Simulation summary

Mo(110), with half a layer of O in threefold hollows (2×1), surface Mo atom (bonded to O and 10 Mo, and to C of the adsorbate; 1.0 Å below the adsorbate-free surface's top heavy atom) beside reacted InMe3 (split into CH3In (on Mo) and 2 × CH3 (on Mo)), coverage 0.89 per nm² by PBEsol ΔSCF on r2SCAN+rVV10 geometries (remark: its lab check passed, but had no case like this; other products may be lower) => Mo 3d5/2 core-level binding energy relative to E_F (calibrated against one experimental peak) 228.09 eV, Mo 3d5/2 CLS relative to the substrate component 0.20 eV